First-principles data

- ordered Mg<sub>0.5</sub>Zn<sub>0.5</sub>O (P3m1), P3m1 ordering, 17% unlike pairs: rigid-ion Morse (force field) mean atomic volume 11.9 Å³/atom